Computed values

Q: What does CCSD(T)//ωB97X-D3(BJ) give for the gas-phase dissociative electron attachment e⁻ + (CH2SiCl2)2 → C2H3Cl4Si2 (SMILES Cl[Si]1(Cl)[CH][Si](Cl)(Cl)C1) + H⁻ (parent molecule: 1,1,3,3-tetrachloro-1,3-disilacyclobutane) (remark: not checked against measurements)?
A: The Eth (thermochemical, 0 K) is 3.51 eV.

Task: estimate the CCSD(T)//ωB97X-D3(BJ) result for the gas-phase ion-pair formation e⁻ + Sr(allyl) → Sr⁺ + allyl⁻ + e⁻ (remark: not checked against measurements).
Answer: Eth (thermochemical, 0 K) 6.71 eV

Task: estimate the r2SCAN-D4//ωB97X-D3(BJ) result for the gas-phase dissociative ionization e⁻ + MoCp2(OH)2 → MoCp2(OH)⁺ + OH + 2 e⁻ (remark: not checked against measurements).
Answer: Eth (thermochemical, 0 K) 8.65 eV

Task: estimate the r2SCAN-D4//ωB97X-D3(BJ) result for the gas-phase dissociative electron attachment e⁻ + Ru(allyl)Cl(CO)3 → Ru(allyl)(CO)3 + Cl⁻ (remark: not checked against measurements).
Answer: Eth (thermochemical, 0 K) -0.15 eV

Task: estimate the PBE0-D3(BJ)//ωB97X-D3(BJ) result for the gas-phase dissociative ionization e⁻ + ReBr → Re⁺ + Br + 2 e⁻ (remark: not checked against measurements; a ground state's spin is unsure).
Answer: Eth (thermochemical, 0 K) 10.39 eV

Q: What does r2SCAN-D4//ωB97X-D3(BJ) give for dissociative electron capture by gaseous SiF₄(NH₃) to give SiF₃(NH₃) + F⁻ (remark: not checked against measurements)?
A: The Eth (thermochemical, 0 K) is 3.40 eV.

Q: What does PBE0-D3(BJ)//ωB97X-D3(BJ) give for the gas-phase dissociative ionization e⁻ + GeBr3I → GeBr3⁺ + I + 2 e⁻ (remark: not checked against measurements)?
A: The Eth (thermochemical, 0 K) is 10.54 eV.

Task: estimate the PBE0-D3(BJ)//ωB97X-D3(BJ) result for the gas-phase ion-pair formation e⁻ + IrCp(CO) → Ir(CO)⁺ + Cp⁻ + e⁻ (remark: not checked against measurements; a ground state's spin is unsure).
Answer: Eth (thermochemical, 0 K) 10.04 eV

Task: estimate the r2SCAN-D4//ωB97X-D3(BJ) result for the gas-phase dissociative electron attachment e⁻ + Sb(NMe2)3 → Sb(NMe2)2⁻ + NMe2 (remark: not checked against measurements).
Answer: Eth (thermochemical, 0 K) 1.08 eV

Q: What does CCSD(T)//ωB97X-D3(BJ) give for electron-attachment-induced dissociation of gaseous NiF into F⁻ and a neutral nickel atom (remark: not checked against measurements)?
A: The Eth (thermochemical, 0 K) is 1.13 eV.

Q: What does PBE0-D3(BJ)//ωB97X-D3(BJ) give for the dipolar dissociation (DD) channel e⁻ + V(SH)₄ → [SH]⁻ + [V(SH)₃]⁺ + e⁻ (gas phase) (remark: not checked against measurements)?
A: The Eth (thermochemical, 0 K) is 8.63 eV.

Task: estimate the PBE0-D3(BJ)//ωB97X-D3(BJ) result for dissociative ionization of gas-phase WF₂Cl₂ by electron impact to give WF₂Cl⁺ + Cl + 2e⁻ (remark: not checked against measurements; a ground state's spin is unsure).
Answer: Eth (thermochemical, 0 K) 12.11 eV

Q: What does CCSD(T)//ωB97X-D3(BJ) give for the gas-phase dissociative ionization e⁻ + ZrO → Zr + O⁺ + 2 e⁻ (remark: not checked against measurements; some of this molecule's thresholds have a large triples correction; a ground state's spin is unsure; an atom's spin-orbit lowering may be too small)?
A: The Eth (thermochemical, 0 K) is 21.34 eV.

Q: What does ωB97M-V//ωB97X-D3(BJ) give for the dissociative (e,2e) ionization of gas-phase MnO(OH) to OH⁺ and neutral MnO (remark: not checked against measurements; spin-contaminated)?
A: The Eth (thermochemical, 0 K) is 16.72 eV.

Q: What does CCSD(T)//ωB97X-D3(BJ) give for the gas-phase dissociative ionization e⁻ + SiF3(OiPr) → SiF3⁺ + OiPr + 2 e⁻ (remark: not checked against measurements)?
A: The Eth (thermochemical, 0 K) is 14.66 eV.

Task: estimate the CCSD(T)//ωB97X-D3(BJ) result for the gas-phase dissociative electron attachment e⁻ + MoMeF3 → MoMeF2 + F⁻ (remark: not checked against measurements).
Answer: Eth (thermochemical, 0 K) 1.71 eV

Task: estimate the B2GP-PLYP-D3(BJ)//ωB97X-D3(BJ) result for the gas-phase dissociative ionization e⁻ + LaCl2(NHMe) → LaCl2⁺ + NHMe + 2 e⁻ (remark: not checked against measurements).
Answer: Eth (thermochemical, 0 K) 9.84 eV

Task: estimate the r2SCAN-D4//ωB97X-D3(BJ) result for the gas-phase dissociative ionization e⁻ + SiMe(OH)3 → Si(OH)3⁺ + CH3 + 2 e⁻ (remark: not checked against measurements).
Answer: Eth (thermochemical, 0 K) 10.65 eV

Q: What does B2GP-PLYP-D3(BJ)//ωB97X-D3(BJ) give for the gas-phase ion-pair formation e⁻ + GaMe(OH) → GaMe⁺ + OH⁻ + e⁻ (remark: not checked against measurements)?
A: The Eth (thermochemical, 0 K) is 8.96 eV.

Q: What does B2GP-PLYP-D3(BJ)//ωB97X-D3(BJ) give for the gas-phase dissociative ionization e⁻ + InMe(NMe2)2 → In(NMe2)2⁺ + CH3 + 2 e⁻ (remark: not checked against measurements; a ground state's spin is unsure)?
A: The Eth (thermochemical, 0 K) is 8.92 eV.

Q: What does B2GP-PLYP-D3(BJ)//ωB97X-D3(BJ) give for dissociative electron capture by gaseous SnF(OH) to give Sn(OH)⁻ and atomic fluorine (remark: not checked against measurements)?
A: The Eth (thermochemical, 0 K) is 4.51 eV.

Q: What does r2SCAN-D4//ωB97X-D3(BJ) give for the gas-phase ion-pair formation e⁻ + SnHEt3 → SnHEt2⁻ + C2H5⁺ + e⁻ (remark: not checked against measurements)?
A: The Eth (thermochemical, 0 K) is 9.11 eV.

Q: What does PBE0-D3(BJ)//ωB97X-D3(BJ) give for the gas-phase dissociative electron attachment e⁻ + SbHMe → SbH⁻ + CH3 (remark: not checked against measurements)?
A: The Eth (thermochemical, 0 K) is 0.97 eV.

Task: estimate the ωB97M-V//ωB97X-D3(BJ) result for the gas-phase dissociative ionization e⁻ + HfCl4(PMe3) → HfCl4⁺ + PMe3 + 2 e⁻ (remark: not checked against measurements).
Answer: Eth (thermochemical, 0 K) 12.46 eV

Q: What does B2GP-PLYP-D3(BJ)//ωB97X-D3(BJ) give for the FeBr₂ + O⁺ + 2e⁻ channel in the electron ionization of gas-phase FeOBr₂ (remark: not checked against measurements; the double hybrid and the other functionals disagree; spin-contaminated)?
A: The Eth (thermochemical, 0 K) is 15.06 eV.

Q: What does r2SCAN-D4//ωB97X-D3(BJ) give for dissociative electron ionisation of an isolated BaF molecule into Ba⁺, neutral F and 2 outgoing electrons (remark: not checked against measurements)?
A: The Eth (thermochemical, 0 K) is 11.28 eV.

Q: What does r2SCAN-D4//ωB97X-D3(BJ) give for the gas-phase ion-pair formation e⁻ + Sc(NH2)2 → Sc(NH2)⁺ + NH2⁻ + e⁻ (remark: not checked against measurements)?
A: The Eth (thermochemical, 0 K) is 9.25 eV.

Q: What does r2SCAN-D4//ωB97X-D3(BJ) give for the gas-phase ion-pair formation e⁻ + ScMe2(OH) → ScMe(OH)⁺ + CH3⁻ + e⁻ (remark: not checked against measurements)?
A: The Eth (thermochemical, 0 K) is 8.76 eV.

Task: estimate the B2GP-PLYP-D3(BJ)//ωB97X-D3(BJ) result for the gas-phase ion-pair formation e⁻ + AlMe(NEtMe) → AlMe⁺ + NEtMe⁻ + e⁻ (remark: not checked against measurements).
Answer: Eth (thermochemical, 0 K) 9.51 eV

Q: What does CCSD(T)//ωB97X-D3(BJ) give for the gas-phase dissociative electron attachment e⁻ + Ga(SH)3 → Ga(SH)2 + SH⁻ (remark: not checked against measurements)?
A: The Eth (thermochemical, 0 K) is 1.24 eV.

Q: What does CCSD(T)//ωB97X-D3(BJ) give for the gas-phase dissociative ionization e⁻ + MoBr5 → MoBr4⁺ + Br + 2 e⁻ (remark: not checked against measurements; some of this molecule's thresholds have a large triples correction)?
A: The Eth (thermochemical, 0 K) is 9.64 eV.

Task: estimate the ωB97M-V//ωB97X-D3(BJ) result for the electron-induced dipolar dissociation of gaseous TiCl(NH₂)₂ into Cl⁻ and Ti(NH₂)₂⁺ (remark: not checked against measurements).
Answer: Eth (thermochemical, 0 K) 7.77 eV